Calculated properties

crystal & space group & system & theory & result \\
\hline
In5NAs2Sb2 & R3m & - & hybrid DFT (HSE06) & density of states within about 0.2 eV of the Fermi level 0.113 states/eV per atom \\
Ge$_{6}$Si$_{5}$C$_{3}$ & Cm & - & BEEF-vdW & density of states within about 0.4 eV of the Fermi level 0.059 states/eV per atom \\
ordered Sn$_{0.5}$Ge$_{0.5}$Pb$_{4}$ & Imm2 & - & PET-OMat-S (machine-learned potential) & volume 40.6 Å³ per atom \\
ordered HfS$_{0.5}$Se$_{1.5}$ & P3m1 & - & r2SCAN+D3(BJ) & lattice constant a 3.713 Å; lattice constant c 12.23 Å; density 7.115 g/cm³; mean distance to the nearest neighbour 2.620 Å; shortest distance from S to its first shell of neighbours 2.542 Å; longest distance from S to its first shell of neighbours 2.542 Å \\
La$_{2}$ZnPtO$_{6}$ & C2/m & - & MACE-MPA-0 (machine-learned potential) & formation energy -2.34 eV per atom \\
GeAs$_{2}$S$_{2}$Te$_{2}$ & Imm2 & - & PET-OMAD-S (machine-learned potential) & formation energy 0.01 eV per atom \\
AlAsS$_{2}$ & P2/c & at a pressure of 3 GPa & DFT (PBEsol) & density of states within about 0.2 eV of the Fermi level 0.153 states/eV per atom \\
inverse Heusler Fe$_{2}$CoGe & - & uniaxially strained by +2% along [001] & WC & calculated band gap 0.00 eV \\